{"compound": "InGa2BAs4", "space_group": "R3m", "system": "-2.4% biaxial strain in the (0001) plane, other dimensions held", "method": "r2SCAN+D3(BJ)+SOC", "remark": "doubtful: so small a gap may close between the k-points", "calculated bandgap [eV]": 0.06}
{"compound": "ordered CGe0.6Si0.4", "space_group": "R3m, no. 160", "method": "HSE06", "calculated bandgap [eV]": 0.00}